Simulation summary

crystal; symmetry; theory; remark; mixing enthalpy with respect to I4mm BaGa3In and I4mm BaSi3In [meV atom⁻¹]
BaGa2SiIn; Fmm2; WC; doubtful: it includes the strain energy of another functional's geometry; -13.36